YAuGa5 [P4/mmm]
functional: r2SCAN
colour CIELAB (L*): 85
colour CIELAB (a*): -3
colour CIELAB (b*): 0.00
colour CIELAB (C*): 3

GdRuIrSi2 [I-4m2], 155Gd Mössbauer spectrum
functional: r2SCAN
isomer shift against a source in SmPd3 (Gd): 0.50 mm/s
quadrupole coupling (Gd): -5.92 mm/s
field gradient Vzz (Gd): -13.5 ×10²¹ V/m²
field gradient's asymmetry (Gd): 0.00

K5NbP4Sr [Cc]
functional: r2SCAN+rVV10
electron mass (along b): 2.4 m_e
electron mass (at 4° from the normal to the ab plane): 2.8 m_e
electron mass (at 4° from a): 5.1 m_e

PtSn8Y4 [Pmm2]
functional: r2SCAN
formation energy: -0.66 eV per atom

AlIr4La2Sn3 [P-4m2]
functional: r2SCAN
formation energy: -0.72 eV per atom

LiMnSe4U [Imma]
functional: r2SCAN+rVV10
magnetisation: 0.41 T
spin polarisation at Fermi level: 100 %

CLi3O7PZn [P2_1]
functional: r2SCAN
mean Bader basin volume (Li): 3.3 Å³
mean Bader basin volume (Zn): 9.3 Å³
mean Bader basin volume (C): 3.3 Å³
mean Bader basin volume (P): 2.8 Å³
mean Bader basin volume (O): 15.3 Å³

spurrite (CCa5O11Si2)
functional: r2SCAN
mean Bader charge (Ca): 1.62 e
mean Bader charge (Si): 3.30 e
mean Bader charge (C): 2.37 e
mean Bader charge (O): -1.55 e

Cu2Hf3Ir [P-3m1]
functional: r2SCAN
resistivity times mean free path along worst axis: 19.4 ×10⁻¹⁶ Ω m²

Ba2BiO5Sr [Cmc2_1]
functional: r2SCAN
remark: metallic, and in good metals electrons carry most of the heat
bulk over shear modulus: 2.33
longitudinal sound speed: 4.11 km/s
transverse sound speed: 2.15 km/s
mean sound speed: 2.40 km/s
Debye temperature: 272 K
minimum lattice thermal conductivity: 0.67 W/(m K)

Rh2Sn3Ti3 [P-62m]
functional: r2SCAN
permittivity at 633 nm (ε1): 1.5
permittivity at 633 nm (ε2): 23

Ba4In2Se5Te2 [P4/mbm]
functional: r2SCAN+rVV10
gap slope with pressure: -33.7 meV/GPa
calculated gap slope with log volume: 1.13 eV
calculated least direct gap slope with log volume: 1.12 eV
hydrostatic bulk modulus: 33.6 GPa

AuCaSi [P6_3/mmc]
functional: r2SCAN
formation energy: -0.71 eV per atom

Cu2F8Sc [C2/m]
functional: HSE06
calculated band gap: 0.00 eV

BaSrSb2 [P-62m]
functional: r2SCAN+rVV10 shifted to the HSE06 gap
refractive index at long wavelengths: 2.94
electronic permittivity: 8.61
refractive index at 589 nm: 4.16
birefringence at long wavelengths: 0.918
birefringence at 589 nm: 3.009
onset of direct absorption at 1 per μm: 1.60 eV

CeGaTe2 [P21/m]
functional: r2SCAN+rVV10
electrons per atom (filled shells, Te 5s): 1.6
band centre from the valence band top (filled shells, Te 5s): -11.03 eV
electrons per atom (filled shells, Te 5p): 4.3
band centre from the valence band top (filled shells, Te 5p): -2.50 eV

B2GaRh5Zn2 [P4/mbm]
functional: r2SCAN
electrons per atom (filled shells, Rh 4d): 8.4
band centre from the Fermi level (filled shells, Rh 4d): -2.94 eV
electrons per atom (filled shells, Zn 3d): 10
band centre from the Fermi level (filled shells, Zn 3d): -7.26 eV
electrons per atom (filled shells, Ga 4s): 1.1
band centre from the Fermi level (filled shells, Ga 4s): -7.52 eV

Cl4HRbTl2 [Fmm2]
functional: HSE06
calculated least direct gap: 3.52 eV
calculated band gap with spin-orbit coupling: 3.25 eV
calculated least direct gap with spin-orbit coupling: 3.25 eV

HfPt5Sb [P4/mmm]
functional: r2SCAN
shear modulus: 55.8 GPa
Young's modulus: 153 GPa
Poisson ratio: 0.37
density: 17.2 g/cm³
hydrostatic bulk modulus: 195 GPa
universal anisotropy index: 0.81

C8H12ClNO2 [Cc]
functional: r2SCAN+rVV10
electron mass (at 16° from c): 3.0 m_e
electron mass (at 16° from the normal to the bc plane): 5.8 m_e

CoMn4O8 [R-3m]
functional: r2SCAN+U
hole mass (in the ab plane): 2.5 m_e
hole mass (along c): 1.2 m_e

Ag2InSr3 [P4/mmm]
functional: r2SCAN
remark: metallic, and in good metals electrons carry most of the heat
bulk over shear modulus: 1.90
longitudinal sound speed: 3.15 km/s
transverse sound speed: 1.75 km/s
mean sound speed: 1.95 km/s
Debye temperature: 185 K
minimum lattice thermal conductivity: 0.38 W/(m K)

CaLa3Zn3 [Cmmm]
functional: r2SCAN
calculated band gap: 0.00 eV

O4PaPu [I4_1/amd]
functional: r2SCAN+U
formation energy: -3.95 eV per atom